Within r²SCAN+rVV10, the band of the bend of OH bonded to Si (one mode per cell) at the reacting site after the step O-SiMe3* + InMe3 → O-InMe2* + SiMe4 (earlier: SiMe3(NMe2) binds at O-H and loses NMe2 as HNMe2) on SiO2(101) (α-cristobalite, 4.9 single silanols/nm²) (lateral cell size 1.6 nm²) (remark: such values missed their lab check in r2SCAN+rVV10; the product may have lower forms) is found to have a harmonic wavenumber of 1069 cm-1 and a harmonic wavenumber with D in place of H of 802 cm-1.